{"formula": "amorphous In-Ga-Zn oxide (In:Ga:Zn = 1:1:4)", "case": "Zn atom (bonded to 4 O; to 5 O without the defect; 2.23 Å from the defect) at an O vacancy (charge +2; the missing O was bonded to 2 In and 2 Zn; nearest metals Zn at 2.2 Å, Zn at 2.2 Å, Ga at 2.7 Å, In at 2.8 Å and In at 2.9 Å)", "xc": "r2SCAN", "remark": "such values missed their lab check; a learned potential made the glass", "⁶⁷Zn NQCC (C_Q) [MHz]": -20.7, "quadrupolar asymmetry": 0.48}
{"formula": "amorphous In-Zn oxide (In:Zn = 1:2)", "case": "Zn atom (bonded to 4 O at 1.92 to 2.04 Å) (the lower in coupling of 2 such), defect-free, quenched sample 7", "xc": "LAK on r2SCAN geometries", "remark": "such values missed their lab check; a learned potential made the glass", "⁶⁷Zn NQCC (C_Q) [MHz]": 9.6}
{"formula": "a-In–Ga–Zn–O with cation ratio In:Ga:Zn = 1:2:1", "case": "Zn atom (bonded to 3 O at 1.84 to 1.96 Å), defect-free, quenched sample 8", "xc": "r2SCAN with semicore states", "remark": "such values missed their lab check; a learned potential made the glass", "⁶⁷Zn NQCC (C_Q) [MHz]": 56.6}
{"formula": "a-InGaZnO₄ at a low density of 4.75 g/cm³", "case": "Zn atom (bonded to 4 O; 3.97 Å from the defect) at an O vacancy (charge +2; the missing O was bonded to 2 In and 1 Ga; nearest metals Ga at 2.1 Å, In at 2.3 Å, In at 3.2 Å, In at 3.2 Å and Zn at 4.0 Å)", "xc": "LAK on r2SCAN geometries", "remark": "such values missed their lab check; a learned potential made the glass; includes a lasting rearrangement of the glass; the sign means little, as η is near 1", "⁶⁷Zn NQCC (C_Q) [MHz]": -23.0}
{"formula": "non-crystalline Ga-Zn oxide of metal composition Ga:Zn = 1:1", "case": "Zn atom (bonded to 5 O; to 4 O without the defect; 2.64 Å from the defect) at interstitial H (charge -1; as a hydroxyl; nearest metals Zn at 2.4 Å, Ga at 2.4 Å, Zn at 2.4 Å, Zn at 2.6 Å and Ga at 3.2 Å)", "xc": "LAK on r2SCAN geometries", "remark": "such values missed their lab check; a learned potential made the glass; metals trap two of the electrons; includes a lasting rearrangement of the glass; the sign means little, as η is near 1", "⁶⁷Zn NQCC (C_Q) [MHz]": 15.7}
{"formula": "non-crystalline Ga-Zn oxide of metal composition Ga:Zn = 1:5", "case": "Zn atom (neighbours O at 1.87, 1.90 and 2.17 Å; H at 1.62 Å; nearest metal Zn at 2.95 Å; 1.62 Å from the defect) at an O vacancy holding one H (charge +1; as H on metal; the missing O was bonded to 1 Ga and 2 Zn; nearest metals Zn at 1.7 Å, Zn at 1.8 Å, Ga at 2.9 Å, Zn at 3.0 Å and Zn at 3.5 Å)", "xc": "LAK on r2SCAN geometries", "remark": "such values missed their lab check; a learned potential made the glass", "⁶⁷Zn NQCC (C_Q) [MHz]": 32.7, "quadrupolar asymmetry": 0.43}
{"formula": "non-crystalline In-Zn oxide of metal composition In:Zn = 1:3", "case": "Zn atom (bonded to 4 O at 2.00 to 2.08 Å), defect-free, quenched sample 5", "xc": "r2SCAN with semicore states", "remark": "such values missed their lab check; a learned potential made the glass", "⁶⁷Zn NQCC (C_Q) [MHz]": 13.3}
{"formula": "non-crystalline In-Zn oxide of metal composition In:Zn = 2:1", "case": "Zn atom (bonded to 5 O at 1.97 to 2.24 Å), defect-free, quenched sample 7", "xc": "LAK on r2SCAN geometries", "remark": "such values missed their lab check; a learned potential made the glass", "⁶⁷Zn NQCC (C_Q) [MHz]": -9.0}
{"formula": "a-In–Ga–Zn–O with cation ratio In:Ga:Zn = 3:2:1", "case": "Zn atom (bonded to 5 O; 3.72 Å from the defect) at an O vacancy holding one H (charge -1; as H on metal; the missing O was bonded to 2 In, 1 Ga and 1 Zn; nearest metals Ga at 1.6 Å, In at 2.1 Å, In at 2.2 Å, Zn at 2.9 Å and Zn at 3.0 Å)", "xc": "r2SCAN", "remark": "such values missed their lab check; a learned potential made the glass; it may ionize in a larger cell; metals trap two of the electrons, and in HSE06 such forms are almost never as stable as charge +1", "⁶⁷Zn NQCC (C_Q) [MHz]": 6.6, "quadrupolar asymmetry": 0.46}
{"formula": "amorphous In-Ga-Zn oxide (In:Ga:Zn = 2:1:2)", "case": "Zn atom (bonded to 4 O; 3.80 Å from the defect) at an O vacancy (charge +2; the missing O was bonded to 2 In and 1 Zn; nearest metals In at 1.7 Å, In at 2.4 Å, Zn at 2.8 Å, Ga at 3.1 Å and Zn at 3.5 Å)", "xc": "LAK on r2SCAN geometries", "remark": "such values missed their lab check; a learned potential made the glass", "⁶⁷Zn NQCC (C_Q) [MHz]": -17.4}
{"formula": "a-In–Ga–Zn–O with cation ratio In:Ga:Zn = 3:1:1", "case": "Zn atom (bonded to 4 O at 1.82 to 2.00 Å), defect-free, quenched sample 6", "xc": "r2SCAN with semicore states", "remark": "such values missed their lab check; a learned potential made the glass", "⁶⁷Zn NQCC (C_Q) [MHz]": -26.4}
{"formula": "non-crystalline Ga-Zn oxide of metal composition Ga:Zn = 2:1", "case": "Zn atom (bonded to 4 O; 3.98 Å from the defect) at an O vacancy with one H 3.5 Å away (charge -1; as H on metal; the missing O was bonded to 2 Ga and 1 Zn; the metals nearest to the vacant site are Ga at 1.3 Å, Ga at 1.8 Å, Zn at 2.1 Å, Ga at 3.2 Å and Ga at 3.5 Å)", "xc": "LAK on r2SCAN geometries", "remark": "such values missed their lab check; a learned potential made the glass; metals trap two of the electrons", "⁶⁷Zn NQCC (C_Q) [MHz]": 37.4}
{"formula": "a-In–Ga–Zn–O with cation ratio In:Ga:Zn = 5:1:6", "case": "Zn atom (bonded to 3 O and 1 H; to 4 O without the defect; 1.98 Å from the defect) at an O vacancy holding two H (charge +2; as one H on metal and a hydroxyl; the missing O was bonded to 4 Zn; nearest metals Zn at 1.9 Å, Zn at 1.9 Å, Zn at 2.0 Å, Zn at 2.0 Å and Ga at 3.6 Å)", "xc": "LAK on r2SCAN geometries", "remark": "such values missed their lab check; a learned potential made the glass", "⁶⁷Zn NQCC (C_Q) [MHz]": 31.5}
{"formula": "a-In–Ga–Zn–O with cation ratio In:Ga:Zn = 5:1:3", "case": "Zn atom (bonded to 4 O at 1.97 to 2.00 Å), defect-free, quenched sample 5", "xc": "r2SCAN with semicore states", "remark": "such values missed their lab check; a learned potential made the glass; the sign means little, as η is near 1", "⁶⁷Zn NQCC (C_Q) [MHz]": 18.6}
{"formula": "a-In–Ga–Zn–O with cation ratio In:Ga:Zn = 10:1:1", "case": "Zn atom (bonded to 4 O at 1.90 to 2.03 Å), defect-free, quenched sample 7", "xc": "r2SCAN with semicore states", "remark": "such values missed their lab check; a learned potential made the glass", "⁶⁷Zn NQCC (C_Q) [MHz]": 13.7}
{"formula": "non-crystalline Ga-Zn oxide of metal composition Ga:Zn = 1:2", "case": "Zn atom (bonded to 4 O; 3.67 Å from the defect) at an O vacancy holding one H (charge -1; as H on metal; the missing O was bonded to 1 Ga and 3 Zn; nearest metals Ga at 1.7 Å, Zn at 1.9 Å, Zn at 2.1 Å, Zn at 2.3 Å and Ga at 3.5 Å)", "xc": "HSE06 on r2SCAN geometries", "remark": "such values missed their lab check; a learned potential made the glass; metals trap two of the electrons, and in HSE06 such forms are almost never as stable as charge +1", "⁶⁷Zn NQCC (C_Q) [MHz]": -6.8}
{"formula": "a-In–Ga–Zn–O with cation ratio In:Ga:Zn = 1:4:1", "case": "Zn atom (bonded to 5 O; 3.55 Å from the defect) at interstitial H (charge +1; as a hydroxyl; nearest metals Ga at 2.3 Å, Zn at 2.4 Å, Zn at 2.4 Å, Ga at 2.7 Å and Ga at 3.0 Å)", "xc": "LAK on r2SCAN geometries", "remark": "such values missed their lab check; a learned potential made the glass; the sign means little, as η is near 1", "⁶⁷Zn NQCC (C_Q) [MHz]": -27.4}
{"formula": "a-In–Ga–Zn–O with cation ratio In:Ga:Zn = 2:3:1", "case": "Zn atom (bonded to 4 O; 2.67 Å from the defect) at interstitial H (charge +1; as a hydroxyl; nearest metals Ga at 2.5 Å, In at 2.6 Å, Zn at 2.7 Å, In at 2.8 Å and Ga at 2.8 Å)", "xc": "HSE06 on r2SCAN geometries", "remark": "such values missed their lab check; a learned potential made the glass", "⁶⁷Zn NQCC (C_Q) [MHz]": 45.2}
{"formula": "non-crystalline Ga-Zn oxide of metal composition Ga:Zn = 5:1", "case": "Zn atom (bonded to 4 O; to 6 O without the defect; 2.60 Å from the defect) at an O vacancy (charge 0; the missing O was bonded to 3 Ga and 1 Zn; nearest metals Ga at 1.4 Å, Ga at 1.8 Å, Zn at 2.6 Å, Ga at 2.8 Å and Ga at 3.5 Å)", "xc": "HSE06 on r2SCAN geometries", "remark": "such values missed their lab check; a learned potential made the glass; includes a lasting rearrangement of the glass", "⁶⁷Zn NQCC (C_Q) [MHz]": 14.0}
{"formula": "non-crystalline In-Zn oxide of metal composition In:Zn = 1:5", "case": "Zn atom (bonded to 4 O; 2.74 Å from the defect) at interstitial H (charge +1; as a hydroxyl; nearest metals Zn at 2.4 Å, Zn at 2.4 Å, Zn at 2.5 Å, In at 2.7 Å and Zn at 2.7 Å)", "xc": "HSE06 on r2SCAN geometries", "remark": "such values missed their lab check; a learned potential made the glass", "⁶⁷Zn NQCC (C_Q) [MHz]": 13.0}
{"formula": "a-In–Ga–Zn–O with cation ratio In:Ga:Zn = 1:3:2", "case": "Zn atom (bonded to 4 O; 3.92 Å from the defect) at an O vacancy holding two H (charge 0; as two H on metals; the missing O was bonded to 1 Ga and 3 Zn; nearest metals Zn at 1.7 Å, Zn at 2.0 Å, Ga at 2.3 Å, Zn at 2.9 Å and Ga at 3.2 Å)", "xc": "LAK on r2SCAN geometries", "remark": "such values missed their lab check; a learned potential made the glass", "⁶⁷Zn NQCC (C_Q) [MHz]": 32.2}
{"formula": "a-In–Ga–Zn–O with cation ratio In:Ga:Zn = 3:1:2", "case": "Zn atom (bonded to 4 O; 2.37 Å from the defect) at interstitial H (charge -1; as a hydroxyl; nearest metals Zn at 2.4 Å, Zn at 2.5 Å, Ga at 2.9 Å, Ga at 3.2 Å and In at 3.3 Å)", "xc": "LAK on r2SCAN geometries", "remark": "such values missed their lab check; a learned potential made the glass; it may ionize in a larger cell; metals trap two of the electrons, and in HSE06 such forms are almost never as stable as charge +1; includes a lasting rearrangement of the glass", "⁶⁷Zn NQCC (C_Q) [MHz]": 37.9}
{"formula": "a-In–Ga–Zn–O with cation ratio In:Ga:Zn = 1:3:6", "case": "Zn atom (with a share of the trapped electrons; neighbours O at 2.01, 2.04 and 2.08 Å; nearest metal Zn at 2.66 Å; 1.73 Å from the defect) at an O vacancy (charge 0; the missing O was bonded to 1 Ga and 3 Zn; nearest metals Zn at 1.7 Å, Zn at 1.7 Å, Zn at 1.9 Å, Ga at 2.1 Å and Ga at 3.3 Å)", "xc": "LAK on r2SCAN geometries", "remark": "such values missed their lab check; a learned potential made the glass", "⁶⁷Zn NQCC (C_Q) [MHz]": 12.6, "quadrupolar asymmetry": 0.36}
{"formula": "non-crystalline In-Zn oxide of metal composition In:Zn = 5:1", "case": "Zn atom (bonded to 4 O; 3.06 Å from the defect) at an O vacancy holding one H (charge +1; as H on metal; the missing O was bonded to 3 In; nearest metals In at 2.1 Å, In at 2.3 Å, In at 2.4 Å, Zn at 3.1 Å and In at 3.8 Å)", "xc": "HSE06 on r2SCAN geometries", "remark": "such values missed their lab check; a learned potential made the glass", "⁶⁷Zn NQCC (C_Q) [MHz]": -21.5}